According to r2SCAN, a 2D sheet of tin nickel fluoride Sn2NiF6 (space group P-3, #147) (2 layers) has a net moment of 0.2 μB/atom.

According to PBEsol, the (100) face of Fe4Pd4Ni5 intermetallic (space group I4/m, #87) (14.0 Å film) has a net moment of 1.3 μB/atom.

According to r2SCAN, the (101) surface of Mn2Co4Ga2C (space group I4/mmm) (16.8 Å film) has a net moment of 1.2 μB/atom.

According to PBEsol, Sc4Mn4Si3Ge (space group Pm, #6) has a net moment of 0.4 μB/atom.

According to HSE12s, the (001) face of lanthanum chromium fluoride LaCrF6 (space group Fm-3m, #225) (4.2 Å film) has a net moment of 0.4 μB/atom.

According to BEEF-vdW, Ta5Fe (space group P4/mmm) has a net moment of 0.1 μB/atom.

According to HSE03, TaRuPt4 intermetallic (space group F-43m, #216) has a net moment of 0.2 μB/atom.

At the EV93 level, TiZrSeO5 (space group Pm) shows a net moment of 0.0 μB/atom.